[r²SCAN+rVV10//rev-vdW-DF2] reaction Ti(Cp)* + H* → Ti* + CpH* on Si-terminated C54-TiSi2(111) (remark: the same calculation in rev-vdW-DF2 missed its lab check; only an estimate, as no saddle converged): activation barrier from the separately adsorbed reactants = 2.65 eV